Simulation summary

| crystal | symmetry | system | functional | remark | result |
|---|---|---|---|---|---|
| AuPt | R-3m | - | PET-MAD-S 1.6 (machine-learned potential) | - | volume 16.3 Å³/atom |
| Li2PdH4 | I4/mmm | - | PET-OMat-S (machine-learned potential) | - | bulk modulus 32 GPa |
| Pt | Fm-3m | (110) surface, 5.6 Å film | GGA-PBEsol | - | density of states within about 0.2 eV of the Fermi level 1.954 states/eV per atom |
| ordered Zr0.75Ti0.25N | Pm-3m | neutral N vacancy (next to 2 Ti and 4 Zr), 32-atom cell | r2SCAN meta-GGA | - | density of states within about 0.4 eV of the Fermi level 0.395 states/eV per atom |
| Ga2Y(11-20) surface | P6/mmm | 10.6 Å film | GGA-PBE | doubtful | density of states within about 0.2 eV of the Fermi level 0.717 states/eV per atom |
| AlInO3 | Cm | - | r2SCAN meta-GGA | - | electron effective mass 0.29 m_e |
| ordered Mg0.2Cd0.8Se0.4Te0.6(100) surface | I-4m2 | 4.5 Å film | GGA-PBEsol | - | surface energy 0.28 J/m2 |
| strontiofluorite (SrF2) | - | (111) surface plane, 6.6 Å film | HSE06@PBE | - | calculated band gap 8.38 eV |